{"formula": "Tc(CO)3(OH)·H2O", "sg": "I-4", "xc": "r²SCAN+rVV10 shifted to the HSE06 gap", "refractive index at 589 nm (across c)": 1.93, "refractive index at 589 nm (along c)": 1.94}
{"formula": "CaCrP2O7", "sg": "P-1, no. 2", "xc": "r²SCAN+U shifted to the HSE06 gap", "refractive index at 589 nm (at 39° from c)": 1.66, "refractive index at 589 nm (at 47° from a)": 1.67, "refractive index at 589 nm (at 13° from b)": 1.69}
{"formula": "AlVO4", "sg": "P2/c", "xc": "r²SCAN shifted to the HSE06 gap", "refractive index at 589 nm (along b)": 2.49, "refractive index at 589 nm (at 33° from a)": 2.76, "refractive index at 589 nm (at 33° from c)": 2.81}
{"formula": "C6H9CdCl2N3S", "sg": "P-1, no. 2", "xc": "r²SCAN+rVV10 shifted to the HSE06 gap", "refractive index at 589 nm (nearly perpendicular to the bc plane)": 1.66, "refractive index at 589 nm (at 23° from b)": 1.92, "refractive index at 589 nm (at 24° from c)": 1.94}
{"formula": "CaAgTaS4", "sg": "Cmcm, no. 63", "xc": "r²SCAN+rVV10 shifted to the HSE06 gap", "refractive index at 589 nm (along a)": 2.46, "refractive index at 589 nm (along b)": 2.49, "refractive index at 589 nm (along c)": 2.69}
{"formula": "C9H16B10O", "sg": "P-1, no. 2", "xc": "r²SCAN+rVV10 shifted to the HSE06 gap", "refractive index at 589 nm (at 50° from c)": 1.72, "refractive index at 589 nm (along a)": 1.87, "refractive index at 589 nm (at 40° from c)": 1.93}